Calculated properties

| Crystal | Symmetry | Case | Method | Hydrogen adsorption energy E$_{ads}$ using this trial's XC functional [eV] | Nitrogen adsorption energy E$_{ads}$ using this trial's XC functional [eV] | Hydrogen adsorption energy minus nitrogen adsorption energy with the functional chosen for this attempt [eV] |
|---|---|---|---|---|---|---|
| (110)-oriented Te4 Zr5 surface | I4/m, tetragonal | slab: large | r²SCAN+rVV10 | -0.77 | -0.67 | -0.10 |